DFT results

Q: What does HSE06-D3(BJ) give for the band of the N-H stretch of NH2 bonded to Hf and Si (the higher in wavenumber of 2 such; one mode per cell) at the reacting site after the step N-H* + HfCl4 → N-HfCl3* + HCl on α-cristobalite SiO2(101) with 4.9 NH2 per nm² (1.6 nm² cell) (remark: not checked against measurements; one of several forms of this termination; the product may have lower forms)?
A: The infrared intensity I⊥ (per cell, field perpendicular to the surface plane) is 12 km/mol.

Q: What does r2SCAN+rVV10 give for the band of the bend of SiH bonded to two Cl and Ge (the higher in wavenumber of 2 such; one mode per cell) at the reacting site after the step SiH2Cl2(g) → SiHCl2* + H* (at the two atoms of one dimer (bare Si and bare Ge)) on clean Si(001)-2×1 (2.4 nm² cell) (remark: not checked against measurements; this method's intensities are noisy on Si and Ge, and weak ones by twofold or more; the product may have lower forms)?
A: The infrared intensity I⊥ (per cell, field perpendicular to the surface plane) is 0.8 km/mol.

Task: estimate the PBEsol result for the band of the rock of NH2 bonded to Si (mixed with the Si-N stretch of NH2 bonded to Si; motion of the slab's own bonds; the higher in wavenumber of 2 such; 6 modes per cell) at the reacting site after the step N-MoF5* + NH3 → N-MoF4(NH2)* + HF (earlier: MoF6 binds at N-H and loses F as HF; one surface proton had also moved) on β-Si₃N₄(0001) surface terminated with 6.0 NH₂ and 6.0 NH per nm² (1.5 nm² per periodic cell) (remark: not checked against measurements; the product may have lower forms; less sure, as it couples to atoms that were held).
Answer: infrared intensity I⊥ (per cell, field perpendicular to the surface plane) 15 km/mol